Simulation summary

BaAu6Ge (R-3m, no. 166), (10-10) face, slab thickness = 9.8 Å / r2SCAN meta-GGA / work function: 3.75 eV
Hf2NbTe6, neutral missing tellurium atom (v_Te) (next to 3 Hf) in a sheet, 27-site supercell / HISS / work function: 4.87 eV
AuInSn (Cm, no. 8), neutral missing gold atom (v_Au) (site 1 of 4), 36-site supercell / r2SCAN meta-GGA / mean outward relaxation of the nearest neighbours around the defect: -0.162 Å / greatest distance moved by any host atom: 0.203 Å
In7AsSb6 (Cm, no. 8), cadmium substitutional on indium (Cd_In) (site 7 of 7), 1 in every 21 substituted / r2SCAN meta-GGA / a-axis lattice constant: 7.946 Å / unit-cell edge length b: 4.586 Å / c: 26.39 Å / mean dopant–neighbour distance over the 4 closest atoms: 2.763 Å / volume change per atom: -0.250 %
NbMoO5 (P4/nmm, no. 129) / CHGNet 0.3.0 (machine-learned potential) / atomic volume: 15.0 Å3/atom
Be6NiZn (R-3m), (11-20) surface, 3.7 Å film / r2SCAN+rVV10 / work function: 5.00 eV
Ru2Al3 (I4/mmm, no. 139), (110) face, slab thickness = 8.7 Å / optB88-vdW / work function: 4.80 eV
PdB11Si4 (P1, no. 1), middle one of the dopant pairs / HSE06 hybrid DFT (remark: doubtful: it includes the strain energy of another functional's geometry) / pair interaction energy E_int (negative values indicate attraction): -2.794 eV
TaPt2Pd (Pmmn, no. 59) / rev-vdW-DF2 / mean density of states in a window of roughly ±0.4 eV centred on EF: 0.475 states/eV per atom
TiSn3S6Se2 (P-3m1, no. 164), neutral native titanium interstitial (Ti_i), 36 atoms per supercell, pure elements as reference / DFT-LDA (remark: doubtful: it includes the strain energy of another functional's geometry) / formation enthalpy: -2.04 eV
HgSbTeI (Cm), Al substituting for Hg, 1 in 6 / DFT-LDA (remark: doubtful: it relaxed to a cell whose proportions differ from the given one's by over 8%) / substitution energy E_sub: 0.11 eV
CuAlSSe (I2_12_12_1, no. 24), gallium substitutional on aluminum (Ga_Al), 1 in every 8 substituted / r2SCAN meta-GGA / substitution energy E_sub: 0.89 eV